Calculated properties

Q: What does r2SCAN meta-GGA give for a single additional Ge atom in hexagonal TaN (P6̄m2) (having replaced one N by kick-out, that N pushed off its site)?
A: The Bader charge of Ge is -0.48 e, the magnetic moment of Ge is 0 μB, the relaxation volume is 23.0 Å³, the shortest Ge-N distance is 1.88 Å and the shortest Ge-Ta distance is 2.38 Å.

Q: What does binary-encounter-Bethe (BEB) theory on G0W0 levels//ωB97X-D3(BJ) give for gaseous RuO(OH)2 (name: dihydroxooxoruthenium) (remark: not checked against measurements; a ground state's spin is unsure)?
A: The total electron-impact ionization cross section at 70 eV is 10.9 Å², the total electron-impact ionization cross section at 100 eV is 11.1 Å², the total electron-impact ionization cross section at 200 eV is 9.45 Å², the total electron-impact ionization cross section at 500 eV is 5.90 Å² and the total electron-impact ionization cross section at 1000 eV is 3.67 Å².

Task: estimate the rev-vdW-DF2 result for the surface reaction CH₃OH_ads → CH₃O_ads + H_ads on single-crystal Rh(100) (remark: this method missed its lab check).
Answer: activation barrier from the adsorbed reactant 0.46 eV and energy of the transition state relative to the gas-phase reactant -0.20 eV

Q: What does CCSD(T)//PBE0-D3(BJ) give for the gas-phase reaction CH2CCHCHCHCCH → CH2CCCHCHCCH + H (remark: not checked against measurements)?
A: The reaction enthalpy at 298 K is 361.2 kJ/mol.

Task: estimate the ωB97X-D3(BJ) result for the transition state of the gas-phase abstraction Cu(iPr-amd) + NH2 → Cu(CH3CH(CH3)NC(CH3)NC(CH3)CH3) + NH3 (doublet path; iPr-amd: N,N'-diisopropylacetamidinate).
Answer: magnitude of the imaginary frequency 272 cm-1, Cu-N distance (additional bond between the two reactants) 1.87 Å, Cu-N Mayer bond order (additional bond between the two reactants) 0.73, total Hirshfeld charge on the first reactant's atoms 0.23 e and net spin population on the first reactant's atoms 0.81

Task: estimate the rev-vdW-DF2 result for the band of the antisymmetric W-F stretch of F bonded to W (one mode per cell) at the reacting site after the step WF5* → WF4* + F* (earlier: WF6 dissociates at its bond to F) on clean Ru(0001) (1.0 nm² surface cell) (remark: the product may have lower forms).
Answer: mean length of the stretching bonds 1.860 Å

Q: What does HSE06 on r2SCAN geometries give for an O atom (bonded to 2 Ga and 2 Zn; to 1 Ga and 2 Zn without the defect; 2.96 Å from the defect) at interstitial H (charge +1; as a hydroxyl; nearest metals Ga at 2.2 Å, Zn at 2.4 Å, Zn at 2.4 Å, Zn at 2.5 Å and In at 2.7 Å) in a-InGaZnO₄ (cooling rate 3 K/ps) (remark: such values missed their lab check; a learned potential made the glass)?
A: The quadrupole coupling C_Q of ¹⁷O is 4.15 MHz.

Q: What does HSE06 hybrid DFT give for Rh incorporated on the In sublattice (Rh_{In}) in tetragonal ordered In₀.₅Al₀.₅P (P4̄m2)?
A: The emission width at 300 K (hole capture at charge -1) is 0.25 eV.

Task: estimate the r2SCAN meta-GGA result for an O atom (bonded to 3 Ga; 2.76 Å from the defect) at interstitial H (charge -1; as H on metal; nearest metals Zn at 1.6 Å, Ga at 1.8 Å, Ga at 2.7 Å, Ga at 2.8 Å and Ga at 2.8 Å) in non-crystalline Ga-Zn oxide of metal composition Ga:Zn = 5:1 (remark: not checked against measurements; a learned potential made the glass; usually not the lowest form at this charge; without the cell's charged background, about 0.2 eV higher per unit of positive charge; with the core hole its sign may differ).
Answer: initial-state O 1s binding-energy shift (relative to its element's mean in the defect-free film) 0.65 eV and initial-state O 1s binding-energy shift (relative to the same atom without the defect) -0.19 eV

Q: What does harmonic transition-state theory on rev-vdW-DF2 give for the elementary step CH₂CC(O)O* + O* → CHCC(O)O* + OH* on Ir(100) (remark: this method missed its lab check on barriers)?
A: The log10 of the forward rate constant in s⁻¹ (200 °C, per site at unit coverages) is 2.3, the log10 of the forward rate constant in s⁻¹ (300 °C, per site at unit coverages) is 4.0, the log10 of the forward rate constant in s⁻¹ (400 °C, per site at unit coverages) is 5.2 and the log10 of the backward rate constant in s⁻¹ (300 °C, per site at unit coverages) is 2.0.

Q: What does PBEsol on r2SCAN+rVV10 geometries give for the short-circuited TiN(111)/Pca2_1-Hf₀.₅Zr₀.₅O₂(001)/TiN(111) heterostructure with each electrode terminated by its Ti plane (8 cation planes thick, ordered alloy, rock-salt TiN strained to fit the film, abrupt single-domain model, polarization counted from cubic fluorite, with La in place of all the outermost cations and 1/2 O removed for each outermost cation at its top interface, polarized toward the top interface) (remark: the same calculation in HSE06 missed its lab check; sensitive to spin)?
A: The electron barrier (interface that the polarization points away from) is 0.75 eV, the electron barrier (interface that the polarization points toward) is 0.86 eV, the hole barrier (interface that the polarization points away from) is 3.28 eV and the hole barrier (interface that the polarization points toward) is 3.18 eV.

Q: What does r2SCAN+rVV10 give for the band of the bend of OH bonded to Hf and Si (one mode per cell) at the reacting site after the step O-H* + HfCl4 → O-HfCl3* + HCl on α-quartz SiO₂(0001) (9.7 geminal silanols nm⁻²) (1.4 nm² surface cell) (remark: not checked against measurements; the product may have lower forms)?
A: The infrared intensity (per cell, field normal to the surface) is 53 km/mol.

Q: What does RPBE//r2SCAN+rVV10 give for the reaction Sr* + 2 F* + HI(g) → Sr vacancy + SrFI(g) + HF(g) at a top Sr atom (originally bonded to 7 F) on SrF₂(111) surface (1.29 nm² supercell) (remark: r2SCAN+rVV10 missed its lab check on which materials etch)?
A: The overall reaction energy per atom removed is 4.67 eV.

Q: What does LDA on r2SCAN+rVV10 geometries give for a free-standing 6-cation-layer film of hexagonal P-3m1 La₂O₃ with (101̄1) faces (2×1 slab supercell, top and bottom each binding 5 H₂O per 55 Å² cell, (hkl) in the 3.9 × 3.9 × 6.1 Å setting) (remark: not checked against measurements)?
A: The energy relative to the bulk hexagonal (P-3m1) phase and free H2O at 0 K is -330.5 meV per cation.

Q: What does r2SCAN on r2SCAN+rVV10 geometries give for a Co atom (in C5H5Co; bonded to 5 C, and to 2 O of the surface) of the adsorbed product of the step O-H* + CoCp2 → O-Co(C5H5)* + CpH on hydroxylated (1̄11) face of monoclinic-phase HfO₂ bearing 2.3 terminal and 2.3 bridging OH groups per square nanometer (at a coverage of 0.76/nm²) (remark: the product may have lower forms)?
A: The Bader charge of Co (ground state) is 0.83 e and the local spin moment of Co (ground state) is 0.89 μB.

Task: estimate the r2SCAN+rVV10//rev-vdW-DF2 result for the reaction Si2Cl6* → 2 SiCl3* on Ni/Si-terminated NiSi(111) precovered with 7.8 Ni per nm² (supercell area of 1.16 nm²) (remark: the same calculation in rev-vdW-DF2 missed its lab check on clean surfaces' barriers; an adsorbed state may be short-lived; the path may rise further; only an estimate, as no saddle converged; the top lies below the separated reactants or products).
Answer: activation barrier from the adsorbed reactant -0.09 eV

Task: estimate the PBEsol on HSE06 geometries result for N incorporated on the O sublattice paired with Mg incorporated on the Al sublattice (N_{O}–Mg_{Al}) in sapphire (Al₂O₃) (charge -1, spin 1/2, about C1 symmetry, nucleus: Mg with 5 O at 1.93 to 2.12 Å and 1 N at 2.18 Å, part of the defect, 2.18 Å from the atom with the most spin).
Answer: quadrupole coupling eQVzz/h of ²⁵Mg 4.08 MHz and net spin on the atom (in its Voronoi cell) 0.023 electrons

Q: What does r2SCAN+rVV10 give for the reaction Cl* + H* → HCl(g) (recombinative desorption) at two top atoms that face each other across a trough (Ga-Cl and P-H) on otherwise clean GaP(110) (1.25 nm² cell) (remark: its k-points omit Γ, so the gap may be too wide)?
A: The highest occupied level of the slab (before the step, relative to vacuum) is -6.00 eV, the lowest unoccupied level of the slab (before the step, relative to vacuum) is -4.18 eV, the highest occupied level of the slab (after the step, with any gaseous product gone, relative to vacuum) is -5.79 eV and the lowest unoccupied level of the slab (after the step, with any gaseous product gone, relative to vacuum) is -3.92 eV.

Task: estimate the DD-RSH-CAM result for Fe incorporated on the Hf sublattice (Fe_{Hf}) in ordered Hf₀.₅Zr₀.₅O₂ (P1̄) (ordered phase of the alloy) (remark: this charge state isn't settled).
Answer: distance from the Fe atom to its nearest neighbour, O (charge +4) 1.89 Å, displacement of the Fe atom from the lattice site (charge +4) 0.44 Å, distance from the Fe atom to its nearest neighbour, O (charge +3) 1.88 Å, displacement of the Fe atom from the lattice site (charge +3) 0.45 Å, distance from the Fe atom to its nearest neighbour, O (charge +2) 1.92 Å and displacement of the Fe atom from the lattice site (charge +2) 0.41 Å

Task: estimate the B2GP-PLYP-D3(BJ)//ωB97X-D3(BJ) result for the gas-phase dissociative ionization e⁻ + TeCl(NHtBu) → TeCl⁺ + NHtBu + 2 e⁻ (remark: not checked against measurements).
Answer: thermochemical threshold energy at 0 K 11.10 eV

Task: estimate the HSE06 hybrid DFT result for Sn incorporated on the Ga sublattice paired with Mn incorporated on the Ga sublattice (Sn_{Ga}–Mn_{Ga}) in wurtzite GaN (most stable geometry for each charge state) (remark: not checked against measurements).
Answer: relaxation volume (charge 0) 10.4 Å³, slope of the formation energy with tensile biaxial strain in the (001) plane (charge 0) -201 meV/%, slope of the formation energy with tensile strain under uniaxial stress along [100] (charge 0, minimum over orientations) -72 meV/% and slope of the formation energy with tensile strain under uniaxial stress along [100] (charge 0, maximum over orientations) -62 meV/%

Q: What does ωB97M-V//ωB97X-D3(BJ) give for the reactant-side complex (gas-phase ligand exchange, Ti(CH₃)Cl₃ + SiH₃N(CH₃)₂ → Ti(N(CH₃)₂)(CH₃)Cl₂ + SiH₃Cl) (spin multiplicity 1) (remark: not checked against measurements)?
A: The enthalpy at 298 K relative to the separated reactants is -44.3 kJ/mol.

Q: What does DD-RSH-CAM give for Ag incorporated on the Al sublattice (Ag_{Al}) in monoclinic ordered Sc₀.₁₂₅Al₀.₈₇₅N (Cm) (ordered-alloy cell, site 2a, N coordination number 4, mean interatomic distance to these N atoms 1.91 Å)?
A: The distance from the Ag atom to its nearest neighbour, N (charge +4) is 2.08 Å, the displacement of the Ag atom from the lattice site (charge +4) is 0.73 Å, the distance from the Ag atom to its nearest neighbour, N (charge +1) is 2.15 Å, the displacement of the Ag atom from the lattice site (charge +1) is 0.05 Å, the distance from the Ag atom to its nearest neighbour, N (charge 0) is 2.15 Å and the displacement of the Ag atom from the lattice site (charge 0) is 0.14 Å.

Q: What does PBEsol ΔSCF on HSE06 geometries give for an Al atom (bonded to 5 O at 1.81 to 2.05 Å; 1.8 Å from the defect's centre; 1.7 Å into the amorphous Al2O3 from the interface) at an O vacancy (charge +1; spin moment 1 μB; 0.1 Å into the amorphous Al2O3 from the interface) in a stack of amorphous Al₂O₃ with an amorphous ZrO₂ overlayer (remark: atoms' shifts narrowly missed their lab check; one small model of the interface; the mean of any spin-split line; atoms move off their sites; the defect has rebonded away from its first site; the frozen core made Al's shifts 12% off in test molecules)?
A: The core-level Al 2p binding-energy shift (relative to the same atom without the defect) is 0.38 eV.